1. cubic Ga7AlAs8 (F-43m), Co-on-Ga substitution, ordered alloy, Wyckoff position 4a, coordinated by 4 As at an average distance of 2.46 Å: HSE06 distance between Co and its nearest neighbor As in the 0 charge state 2.41 Å, off-center distance of the Co dopant, charge state 0 0.02 Å, distance between Co and its nearest neighbor As in the -1 charge state 2.41 Å, off-center distance of the Co dopant, charge state -1 0.03 Å